Computed values

Formula  Symmetry  System  Method  Remark  Result
CoZrGe  Pnma  -  MS1  -  density of states within about 0.4 eV of the Fermi level 0.652 states/eV per atom
Ti₂ZrHfSi₈  Pm  +0.8% biaxial strain in the (100) plane  LAK  -  density of states within about 0.4 eV of the Fermi level 0.257 states/eV per atom
In2Ga2ZnCuO8  Pm  -1% uniaxial strain along [010]  DFT (PBEsol)  -  density of states within about 0.4 eV of the Fermi level 0.171 states/eV per atom; spin polarisation near the Fermi level -79.65 %; largest spin moment on one atom 0.611 μB; energy relative to the unstrained cell 0.462 meV/atom; uniaxial stress, positive in tension -1.199 GPa
ZnNiAs  Pmn2₁  -  DFT (PBEsol)  -  density of states within about 0.4 eV of the Fermi level 0.409 states/eV per atom; energy relative to the F-43m structure 55.27 meV/atom
Y4RuNi3  I4/mmm  I4/mmm order with 50% unlike pairs  OFR2  -  density of states within about 0.4 eV of the Fermi level 0.622 states/eV per atom
InAlGa₂Cu₄Pd₄Ti₄  I4̄2m  -  SOGGA11  -  density of states within about 0.4 eV of the Fermi level 0.520 states/eV per atom
RhIrSrO₆  P3̄1m  -  DFT-LDA  -  density of states within about 0.4 eV of the Fermi level 0.771 states/eV per atom; spin polarisation near the Fermi level 2.77 %; largest spin moment on one atom 0.356 μB
Al₇Cu₂Pt₅  Cmmm  -  BLYP  -  density of states within about 0.4 eV of the Fermi level 0.241 states/eV per atom
InFe₂Ti  P4/mmm  spins up-down-up-down  DFT-LDA  -  density of states within about 0.4 eV of the Fermi level 1.245 states/eV per atom; largest spin moment on one atom 0.392 μB
AuUSb₂  P4/nmm  -  HSEsol  -  density of states within about 0.4 eV of the Fermi level 0.454 states/eV per atom; largest spin moment on one atom 2.246 μB
GeSi₄C₇  Amm2  -  r2SCAN+rVV10  -  density of states within about 0.4 eV of the Fermi level 0.191 states/eV per atom
Sn₅SSe₅Te₄  P3m1  +2% biaxial strain in the (0001) plane  DFT-LDA  -  density of states within about 0.4 eV of the Fermi level 0.330 states/eV per atom
TeSe₂  Pa3̄  -  EV93  -  density of states within about 0.4 eV of the Fermi level 0.342 states/eV per atom
CuAgPdO₄  Imma  +1% biaxial strain in the (001) plane, other dimensions held  r2SCAN meta-GGA  -  density of states within about 0.4 eV of the Fermi level 0.451 states/eV per atom; energy relative to the unstrained cell 1.775 meV/atom; mean in-plane stress, positive in tension 2.841 GPa
Nb₂La₅O₁₂  C2/m  -  DFT (PBEsol)  -  density of states within about 0.4 eV of the Fermi level 0.105 states/eV per atom
Sn₈PtPd₅  P2/m  +3.6% shear strain between [001] and [010]  OFR2  -  density of states within about 0.4 eV of the Fermi level 0.362 states/eV per atom
Sn₃Cu₂AuPd₆  Pmmm  -  r2SCAN+SOC  -  density of states within about 0.4 eV of the Fermi level 0.426 states/eV per atom
CrGeAl₂  I4/mmm  -  DFT (PBEsol)  -  density of states within about 0.4 eV of the Fermi level 0.555 states/eV per atom; largest spin moment on one atom 2.058 μB
Ag₁₀TiHf  I4/mmm  +0.5% uniaxial strain along [001]  AM05  -  density of states within about 0.4 eV of the Fermi level 0.573 states/eV per atom
Ag₂ScO₄  I4₁/a  +1.5% uniaxial strain along [001]  DFT (PBEsol)  doubtful: the average over energy may be far from the value at the Fermi level itself, and can even change the other way  density of states within about 0.4 eV of the Fermi level 0.506 states/eV per atom
SnGe  Pmma  -  BLYP  -  density of states within about 0.4 eV of the Fermi level 0.188 states/eV per atom; shear modulus (Hill average) 23.58 GPa; Young's modulus (Hill average) 57.86 GPa; Poisson's ratio (Hill average) 0.227; Vickers hardness (empirical estimate) 3.561 GPa; longitudinal speed of sound in a polycrystal 3.697 km/s
IrFeCaGe₂  C2  -  HSE06 hybrid DFT  -  density of states within about 0.4 eV of the Fermi level 0.258 states/eV per atom; spin polarisation near the Fermi level 11.43 %; largest spin moment on one atom 3.131 μB
Ir4Ni  C2/m  at 8 GPa  BEEF-vdW  -  density of states within about 0.4 eV of the Fermi level 1.112 states/eV per atom
GaCr  Pm3̄m  -  DFT-LDA  -  density of states within about 0.4 eV of the Fermi level 1.095 states/eV per atom; largest spin moment on one atom 2.404 μB
CoNi2Ag3Sn6  Pm  on the lattice of CoNi2Ag3Al6  r2SCAN meta-GGA  -  density of states within about 0.4 eV of the Fermi level 0.395 states/eV per atom
Ni₆Ti₄ScMg  I4/mmm  -  r2SCAN meta-GGA  -  density of states within about 0.4 eV of the Fermi level 0.920 states/eV per atom
Al₂TiSr₃O₉  P3̄m1  +2% uniaxial strain along [0001]  r2SCAN meta-GGA  -  density of states within about 0.4 eV of the Fermi level 0.542 states/eV per atom; energy relative to the unstrained cell 3.574 meV/atom; uniaxial stress, positive in tension 5.306 GPa
NiNb₂  Cmmm  Amm2 order  optPBE-vdW  -  density of states within about 0.4 eV of the Fermi level 1.158 states/eV per atom; energy relative to the Fmmm order 88.85 meV/atom
C₆H₈As₂O₄  P2₁/c  -  HSE06+D3(BJ)  -  density of states within about 0.4 eV of the Fermi level 0.029 states/eV per atom
Pt₃Fe₈Co  P2/m  -  DFT (PBEsol)  -  density of states within about 0.4 eV of the Fermi level 1.162 states/eV per atom; spin polarisation near the Fermi level -24.67 %; shear modulus (Hill average) 72.78 GPa; Young's modulus (Hill average) 193.8 GPa; largest spin moment on one atom 2.660 μB; Poisson's ratio (Hill average) 0.332
Fe₄N₃  I4/mmm  spins alternating (110) planes  rMS-RPBEl  doubtful: the run may have ended in a false, metastable or unconverged electronic or spin state  density of states within about 0.4 eV of the Fermi level 0.822 states/eV per atom; spin polarisation near the Fermi level -14.61 %; largest spin moment on one atom 2.110 μB
TiTa₂Ge₃C₆  P3m1  -  DFT-LDA  -  density of states within about 0.4 eV of the Fermi level 0.309 states/eV per atom